compound, space group, case, theory, remark, result
bixbyite In2O3, -, V_In–Zr_In center, HSE06, the host may rearrange around Zr_In–v_In(+1), ε(+1/−2) − Ev 1.75 eV; Ec − ε(+1/−2) 0.85 eV
rhombohedral Ga3O7P, "R3m, no. 160", "point defect V_O, site 9b, x/a = 0.23, y/b = 0.77, z/c = 0.2", r²SCAN with HSE06 band edges, further charges may be stable, ε(+2/0) − Ev 3.12 eV; Ec − ε(+2/0) 2.31 eV
tetragonal Zn3P2S8, "P-4n2, no. 118", point defect Zn_S, HSE06, -, ε(+2/0) − Ev 2.30 eV; Ec − ε(+2/0) 1.15 eV; ε(0/−1) − Ev 2.81 eV; Ec − ε(0/−1) 0.65 eV
alpha-quartz-type GaAsO4, -, point defect H_i, HSE06, further charges may be stable, ε(+1/0) − Ev 4.60 eV; Ec − ε(+1/0) 0.81 eV; ε(0/−1) − Ev 5.00 eV; Ec − ε(0/−1) 0.40 eV
monoclinic SnZnSbAs, "Cc, no. 9", point defect V_Sb, r²SCAN+rVV10 with HSE06 band edges, -, ε(0/−1) − Ev 0.12 eV; Ec − ε(0/−1) 0.39 eV
hafnon (HfSiO4), -, V_Hf–F_O center, HSE06, F_O–v_Hf(-5) has rearranged away from the named sites; the host may rearrange around F_O–v_Hf(-5); F_O–v_Hf(-5) may not be converged, ε(−3/−5) − Ev 6.95 eV; Ec − ε(−3/−5) 0.29 eV
monoclinic Mo2ZnO7, "P21, no. 4", "point defect F_O, Wyckoff position 2a (0.25, 0.79, 0.41)", r²SCAN with HSE06 band edges, -, ε(+1/0) − Ev 3.51 eV; Ec − ε(+1/0) 1.34 eV; ε(0/−1) − Ev 4.60 eV; Ec − ε(0/−1) 0.25 eV
monoclinic Li3BO3, "P21/c, no. 14", "point defect V_O, on the 4e position, fractional coordinates 0.47, 0.14, 0.4", DD-RSH-CAM, -, ε(−1/−2) − Ev 8.96 eV; Ec − ε(−1/−2) 1.05 eV